First-principles data

compound  symmetry  system  method  electron affinity [eV]
tetragonal Pb2CdSnTe4(1 1 0) surface  P4mm, #99  6.3 Å film  HSE06  3.85